Q: What does r²SCAN give for Sc2Co2Si [Immm]?
A: The energy span of the magnon dispersion is 750 meV, the spin-wave stiffness constant D is 1410 meV Å² and the exchange stiffness A is 7.1 pJ/m.

Task: estimate the r²SCAN result for Ti5Fe4Al [P4/mmm, tetragonal].
Answer: energy span of the magnon dispersion 623 meV